DFT results

| Compound | Case | Functional | Remark | Barrier for a nearby tantalum atom to jump into the vacant site [eV] |
|---|---|---|---|---|
| V_Ta in a-Ta₇₅Si₂₅ | site-averaged | RPBE on r2SCAN geometries | not checked against measurements; a learned potential made the glass; sites were chosen for an easy hop of the host's atom | 0.46 |